Within PET-OMat-S (machine-learned potential), NiCo2Si6 in I4/mmm (-2.4% (001) biaxial strain) is found to have a lowest optical phonon at the zone centre (negative if imaginary) of 148.2 cm⁻¹.
Within PBE, Na5LiS6 in Amm2 (at 2 GPa) is found to have a lowest optical phonon at the zone centre (negative if imaginary) of -62.95 cm⁻¹.
Within LDA, YAlPAs in R3m is found to have a lowest optical phonon at the zone centre (negative if imaginary) of 24.03 cm⁻¹.
ordered Si0.375Ge0.625 in P-43m (-0.5% (001) biaxial strain) was studied in CHGNet 0.3.0 (machine-learned potential), where its lowest optical phonon at the zone centre (negative if imaginary) equals 42.09 cm⁻¹.
BiSnAg6 in Pmm2 was studied in PET-MAD-S 1.6 (machine-learned potential), where its lowest optical phonon at the zone centre (negative if imaginary) equals 45.22 cm⁻¹.
Within PBE, PbCdSeTe in Pmm2 (fixed CdHgSeTe cell) is found to have a lowest optical phonon at the zone centre (negative if imaginary) of -30.71 cm⁻¹.
Within PET-OMat-S (machine-learned potential), Cu2KBN2 in I4/mmm is found to have a lowest optical phonon at the zone centre (negative if imaginary) of -104.4 cm⁻¹.
Experimentally, GaF3 (R-3c) has a refractive index of 1.457 (at 589 nm, only one index listed). rhombohedral GaF3 was studied in PBEsol, where its lowest optical phonon at the zone centre (negative if imaginary) equals 137.3 cm⁻¹, its mean electronic relative permittivity equals 2.343, its long-wavelength refractive index (mean over directions) equals 1.531 and its birefringence (extraordinary less ordinary index) equals 0.010.